First-principles data

PBEsol run on V7Co in I4/mmm (remark: without LO-TO splitting) finished: highest zone-center phonon = 314 cm⁻¹